ZnAl$_2$Se$_2$S$_2$ (No. 3) by HSE06 (remark: doubtful: it includes the strain energy of another functional's geometry) → E$_{mix}$ (ref. ZnAl$_2$Se$_4$ and ZnAl$_2$S$_4$, both P$\bar{4}$2m) 5.134 meV per atom